## interstitial-type Ag defect near the boundary of non-crystalline Al2O3 on non-crystalline InGaZn4O7, 0.1 Å into the amorphous InGaZn4O7 from interface 1, bonded to 4 O at charge +3, bonded to 4 O + 1 Zn at charge +1
hybrid DFT (HSE06) results
remark: one site in one model; includes a wider rearrangement of the stack; the defect moves or rebonds away from this site; not converged with the cell's size; its depth differs with its charge
effective U for charge state +2: 0.36 eV

## missing Si atom near the Al2O3/4H-SiC(0001) interface, 3.3 Å into the 4H-SiC from interface 1, the Si face, (0001), of 4H-SiC against Al2O3, at a site bonded to 4 C
DFT (r2SCAN) results
remark: one site in one model; the same calculation in HSE06 missed its lab check
effective U for charge state -2: 0.53 eV
effective U for charge state -3: 0.52 eV

## missing Si atom close to the HfO2/Si(001) heterointerface, 1.6 Å into the Si from interface 2, the lower (001) face of Si against HfO2, at a site bonded to 4 Si
hybrid DFT (HSE06) results
remark: one site in one model; a nearby site is lower; a lower state of another sort isn't counted; includes a wider rearrangement of the stack; not converged with the cell's size; a charge may be bound only by the small cell; this method missed its lab check
effective U for charge state -1: 0.65 eV

## interstitial O near the interface of SiO2 with the ±c faces of 4H-SiC, 7.2 Å into the 4H-SiC from interface 1, the Si face, (0001), of 4H-SiC against SiO2, bonded to 1 C + 2 Si at charge +2, bonded to 4 Si at charge -2
HISS results
remark: one site in one model; its depth differs with its charge; the same calculation in HSE06 missed its lab check
effective U for charge state +1: 0.81 eV
effective U for charge state 0: 3.98 eV

## an O vacancy near the interface of HfO2/SiO2 on Si0.75Ge0.25(001) strained to Si, 1.3 Å into the amorphous SiO2 from interface 1, the upper (001) face of Si0.75Ge0.25 against SiO2, at a site bonded to 2 Si
DFT (r2SCAN) results
remark: one site in one model; not converged with the cell's size; the same calculation in HSE06 missed its lab check
effective U for charge state +1: -1.32 eV

## H interstitial near the interfaces of a HfO2/SiO2/Si(110) gate stack, 0.6 Å into the Si from interface 1, the upper (110) face of Si against SiO2, bonded to 1 Si at charge +1, bonded to 1 Si at charge -1
DFT (r2SCAN) results
remark: one site in one model; its depth differs with its charge; the same calculation in HSE06 missed its lab check
effective U for charge state 0: -0.54 eV

## N_O near the SiO2/Al0.25Ga0.75N polar-face interfaces, 2.5 Å into the amorphous SiO2 from interface 2, the N face, (000-1), of Al0.25Ga0.75N against SiO2, at a site bonded to 2 Si
hybrid DFT (HSE06) results
remark: one site in one model; includes a wider rearrangement of the stack; not converged with the cell's size; this method missed its lab check
effective U for charge state +2: 0.46 eV
effective U for charge state +1: 0.47 eV

## Ga-on-As substitution close to the Al2O3/In0.5Ga0.5As(110) heterointerface, 9.1 Å into the In0.5Ga0.5As from interface 2, the lower (110) face of In0.5Ga0.5As against Al2O3, at a site bonded to 2 Ga + 2 In
hybrid DFT (HSE06) results
remark: one site in one model; this method missed its lab check
effective U for charge state +1: 0.15 eV
effective U for charge state 0: 0.52 eV
effective U for charge state -1: 0.09 eV

## an O vacancy near the interface of nitrided SiO2 on Si(001), 2.7 Å into the amorphous SiO2 from interface 1, at a site bonded to 2 Si
DFT (r2SCAN) results
remark: one site in one model; the same calculation in HSE06 missed its lab check
effective U for charge state +1: -0.47 eV

## an O vacancy near the interface of SiO2 on Si0.75Ge0.25(110) strained to Si, 0.3 Å into the amorphous SiO2 from interface 1, at a site bonded to 2 Si
hybrid DFT (HSE06) results
remark: one site in one model; includes a wider rearrangement of the stack; this method missed its lab check
effective U for charge state -1: -1.66 eV

## As vacancy in the interfacial region between HfO2 and the Ga-terminated GaAs(001) substrate, 4.7 Å into the GaAs from interface 1, the upper cation-terminated (001) face of GaAs against HfO2, at a site bonded to 4 Ga
HISS results
remark: one site in one model; not converged with the cell's size; the same calculation in HSE06 missed its lab check
effective U for charge state 0: -0.01 eV

## germanium substituting for hafnium near the interface of amorphous HfO2 on amorphous SiO2, 0.1 Å into the amorphous HfO2 from interface 2, at a site bonded to 7 O
DFT (r2SCAN) results
remark: one site in one model; includes a wider rearrangement of the stack; not converged with the cell's size; the same calculation in HSE06 missed its lab check
effective U for charge state -1: -0.84 eV